Simulation summary

We ran DFT (PBEsol) on Al<sub>6</sub>AsP<sub>2</sub>Sb<sub>3</sub> (#12) and found that its bulk modulus is 81 GPa.
We ran MACE-MPA-0 (machine-learned potential) on SrCaS<sub>2</sub>O<sub>8</sub> (#164) and found that its volume is 15.5 Å³ per atom.
When Nb<sub>2</sub>Cu<sub>3</sub> (#71) is calculated with r2SCAN+SOC, the formation energy is 0.10 eV per atom.
We ran r2SCANh on Cs<sub>2</sub>CaMnBr<sub>6</sub> (#164) and found that its largest spin moment on one atom is 4.555 μB.
We ran DFT-LDA on In<sub>4</sub>NPAs<sub>2</sub> (#111) and found that its volume is 23.4 Å³ per atom.
We ran r2SCAN meta-GGA on Ti<sub>6</sub>HfAl (#187) ((0001) plane strained biaxially by -0.5%) and found that its strain normal to the (0001) plane is 0.334 %.
When Ag<sub>2</sub>SiSe<sub>3</sub> (#14) ([010] axis strained by -3.6%, remaining dimensions unchanged) is calculated with r2SCAN meta-GGA, the lowest optical phonon at the zone centre (negative if imaginary) is 21.51 cm⁻¹.
When NbV<sub>3</sub>Ni<sub>2</sub> (#42) is calculated with r2SCAN+rVV10, the formation energy is -0.06 eV per atom.
When Rb<sub>4</sub>Li<sub>2</sub>BiSb (#38) is calculated with HSE06 hybrid DFT, the formation energy is -0.50 eV per atom.
When CaPtAl (#189) is calculated with DFT (PBEsol), the elastic constant C33 is 152.1 GPa, the elastic constant C44 is 48.76 GPa, the Poisson's ratio (Hill average) is 0.323, the longitudinal speed of sound in a polycrystal is 4.366 km/s, the transverse speed of sound in a polycrystal is 2.233 km/s and the elastic Debye temperature is 277.7 K.
When V3Cr (Fm-3m) is calculated with DFT-LDA, the computed band gap is 0.00 eV.
When Cd<sub>2</sub>ZnHgTe<sub>4</sub> (#6) is calculated with DFT-LDA, the formation energy is -0.29 eV per atom.
When InAlTe<sub>3</sub> (#11) (shear strain of +1.2% between the [010] and [001] directions) is calculated with MACE-MPA-0+D3(BJ) (machine-learned potential), the lowest optical phonon at the zone centre (negative if imaginary) is 27.28 cm⁻¹.
We ran MS1 on KAgRbIrH<sub>6</sub> (#216) and found that its electron effective mass is 0.75 electron masses.
We ran DFT (PBEsol) on ordered In<sub>0.4</sub>Al<sub>0.6</sub>N (#119) and found that its formation energy is -0.81 eV per atom.
When Sc<sub>5</sub>AlN<sub>6</sub> (#10) is calculated with r2SCAN meta-GGA, the formation energy is -2.03 eV per atom.